Calculated properties

When Al6SSe3Te2 [P3m1, trigonal] (biaxial ε_∥ = -2%, (0001) plane) is calculated with r²SCAN+D3(BJ), the V/N is 25.5 Å3/atom.